First-principles data

1. charge-compensated Sr-doped tetragonal Hf$_{0.5}$Zr$_{0.5}$O$_{2}$ (P42/nmc) with Sr on 3.12% of cation sites and vacancies on 1.56% of O sites, clamped to the polar phase's (111) plane at -3% biaxial strain, in its own lowest orientation, one quasi-random Zr16Hf15SrO63 cell: r2SCAN+rVV10 (remark: the tetragonal cell is distorted, and is tetragonal only on average) effective coordination number of Sr 6.9, mean bond length of Sr 2.447 Å, effective coordination number of Hf 6.4, mean bond length of Hf 2.119 Å, effective coordination number of Zr 6.3, mean bond length of Zr 2.128 Å
2. polar orthorhombic (Pca21) HfO2 with Sr on 3.12% of the cation sites and compensating vacancies on 1.56% of the O sites, (111) film at 0% biaxial strain, one quasi-random Hf31SrO63 cell: r2SCAN+rVV10 effective coordination number of Sr 6.3, mean bond length of Sr 2.435 Å, effective coordination number of Hf 6.7, mean bond length of Hf 2.128 Å, effective coordination number of O 3.4, mean bond length of O 2.129 Å
3. polar orthorhombic (Pca21) ZrO2 with Sr on 3.12% of the cation sites and compensating vacancies on 1.56% of the O sites, (001) film at -2% biaxial strain, one quasi-random Zr31SrO63 cell: r2SCAN+rVV10 effective coordination number of Sr 6.2, mean bond length of Sr 2.429 Å, effective coordination number of Zr 6.7, mean bond length of Zr 2.128 Å, effective coordination number of O 3.4, mean bond length of O 2.128 Å
4. polar orthorhombic (Pca21) Hf0.5Zr0.5O2 with Sr on 3.12% of the cation sites and compensating vacancies on 1.56% of the O sites, stress-free, one quasi-random Zr16Hf15SrO63 cell: r2SCAN+rVV10 effective coordination number of Sr 6.3, mean bond length of Sr 2.441 Å, effective coordination number of Hf 6.7, mean bond length of Hf 2.129 Å, effective coordination number of Zr 6.6, mean bond length of Zr 2.143 Å
5. vacancy-compensated Sr-doped HfO$_{2}$ (monoclinic, P21/c) with 6.25% Sr on cation sites and 3.12% vacancies on O sites, clamped to the polar phase's (111) plane at +2% biaxial strain, in its own lowest orientation, one quasi-random Hf30Sr2O62 cell: r2SCAN+rVV10 effective coordination number of Sr 5.8, mean bond length of Sr 2.407 Å, effective coordination number of Hf 6.5, mean bond length of Hf 2.117 Å, effective coordination number of O 3.3, mean bond length of O 2.120 Å
6. antipolar orthorhombic (Pbca) ZrO2 with Sr on 6.25% of the cation sites and compensating vacancies on 3.12% of the O sites, with the dopants filling adjacent cation planes in turn, normal to the polar phase's b axis, stress-free, Zr30Sr2O62 cell: r2SCAN+rVV10 effective coordination number of Sr 6.9, mean bond length of Sr 2.499 Å, effective coordination number of Zr 6.5, mean bond length of Zr 2.137 Å, effective coordination number of O 3.3, mean bond length of O 2.140 Å